First-principles data

- tin tantalum sulfide SnTaS2 in P6_3/mmc, #194: PBEsol net moment 0.00 μB per atom
- intermetallic Cu3ZnGa3 in P4mm, #99: r2SCAN net moment 0.00 μB per atom
- TaGeSi in I4mm, #107: r2SCAN net moment 0.00 μB per atom
- rhodium copper silicide RhCuSi in Pnma, #62: r2SCAN net moment 0.00 μB per atom